PdAuSnSb, (11-20)-oriented slab, about 8 Å thick, with Pb for the outermost Sn by DFT-r2SCAN → WF 4.42 eV